Computed values

r2SCAN+rVV10 run on K2In2SnSe6 [C2/m] finished: mean Bader charge on potassium atoms = 0.81 e, mean Bader charge on indium atoms = 1.27 e, mean Bader charge on tin atoms = 1.42 e, mean Bader charge on selenium atoms = -0.93 e
r2SCAN+rVV10 run on Sr2Pd3Sb2 [P2_1/c] finished: mean Bader charge on strontium atoms = 1.40 e, mean Bader charge on palladium atoms = -0.69 e, mean Bader charge on antimony atoms = -0.37 e